DFT results

Ca6N3I2Br (P-3m1, trigonal) by r²SCAN → density 3.88 g/cm³, energy above competing phases 4 meV/atom, cohesive energy 4.02 eV/atom
GaZnCuSe3 (Cm, monoclinic) by r2SCAN+rVV10 → density 5.52 g/cm³, energy above competing phases 15 meV/atom, cohesive energy 3.46 eV/atom
ZnAlSbTe (R3m) by r2SCAN+rVV10 → density 4.95 g/cm³, energy above competing phases 9 meV/atom, cohesive energy 3.06 eV/atom
BaSe2S (P2_1, monoclinic) by r²SCAN → density 4.93 g/cm³, energy above competing phases 1 meV/atom, cohesive energy 3.77 eV/atom
KCsSe3 (Cmc2_1, orthorhombic) by r2SCAN+rVV10 → density 4.06 g/cm³, energy above competing phases 3 meV/atom, cohesive energy 2.94 eV/atom
Ir2Sr2Ge (Immm, orthorhombic) by r²SCAN → density 9.30 g/cm³, energy above competing phases 87 meV/atom, cohesive energy 4.82 eV/atom, states at Fermi level 0.63 per eV per atom
ZrSiTe4 (Cmc21) by vdW-DF3-opt2 → density 6.09 g/cm³, energy above competing phases -3 meV/atom
Bi2Sr (C2/m, monoclinic) by r2SCAN+rVV10 → density 7.58 g/cm³, energy above competing phases 114 meV/atom, cohesive energy 2.96 eV/atom, states at Fermi level 0.37 per eV per atom
Rb2BaC2O6 (R-3m, rhombohedral) by r2SCAN+rVV10 → density 3.84 g/cm³, energy above competing phases 29 meV/atom, cohesive energy 5.47 eV/atom
Zr2Ba3S7 (I4/mmm, tetragonal) by r2SCAN+rVV10 → density 4.26 g/cm³, energy above competing phases 7 meV/atom, cohesive energy 5.55 eV/atom
SrZnBi2 (I4/mmm) by PBEsol → density 8.35 g/cm³, energy above competing phases 38 meV/atom, states at Fermi level 0.26 per eV per atom
LiGaCl4 (P21/c) by r²SCAN → density 2.45 g/cm³, energy above competing phases -43 meV/atom, cohesive energy 3.21 eV/atom
Cr2Mo (Fd-3m, cubic) by r2SCAN+rVV10 → density 8.62 g/cm³, energy above competing phases 292 meV/atom, cohesive energy 4.21 eV/atom, states at Fermi level 1.37 per eV per atom
TbPO4 (P2_1/c, monoclinic) by r²SCAN → density 6.16 g/cm³, energy above competing phases 29 meV/atom
Ba2Lu2O5 (Ima2) by r²SCAN → density 7.31 g/cm³, energy above competing phases 36 meV/atom, cohesive energy 6.36 eV/atom
Fe2Li6O7 (P-1, triclinic) by r2SCAN+U → density 3.25 g/cm³, energy above competing phases -4 meV/atom